Simulation summary

When Ta2CrMo2Fe in C2/m is calculated with r²SCAN (remark: doubtful), the E_mix (ref. Ta2Cr3Fe and Ta2Mo3Fe, both R-3m) is 10.47 meV per atom.